Simulation summary

[r2SCAN+rVV10] Si(100)-2×1:H, with a single H on every dimer atom, reaction Si-H* + HfCpCl3 → Si-Cl* + HfH(C5H5)Cl2 (HfCpCl3 = trichloro(cyclopentadienyl)hafnium), surface cell area 1.18 nm² (remark: not checked against measurements): reaction energy from the separated reactants to the adsorbed products = 0.50 eV, E(separated products) − E(separated reactants) = 1.08 eV, reaction energy for desorption of the gaseous product = 0.58 eV
[r2SCAN+rVV10 with HSE06 band edges] 2H-MoS2 (P63/mmc), La on Mo's site (remark: the carriers may be the host's own; not converged with the cell's size; less sure for a partly filled d or f shell; this method missed its lab check): (0/-1) level relative to the valence band maximum = 0.42 eV, (0/-1) level's depth below the conduction band minimum = 1.06 eV, (-1/-2) level relative to the valence band maximum = 0.73 eV, (-1/-2) level's depth below the conduction band minimum = 0.75 eV